Formula, Symmetry, System, Method, Result, experiment
triclinic Bi₂In₂S₅O, No. 1, biaxially strained by -1.5% in the (010) plane, DFT (PBEsol), theoretical band gap 1.2 eV, -
tetragonal scheelite BiVO4, I41/a, -1% uniaxial strain along [001], r2SCAN meta-GGA, lattice constant a 5.137 Å; lattice constant c 11.51 Å; density 7.087 g/cm³; mean distance to the nearest neighbour 1.842 Å; shortest distance from Bi to its first shell of neighbours 2.436 Å; longest distance from Bi to its first shell of neighbours 2.459 Å, "unstrained BiVO4 (pucherite, Pbcn): density = 6.69 g/cm³; unstrained BiVO4 (tetragonal scheelite type, I41/a): a = 5.147, c = 11.722 Å"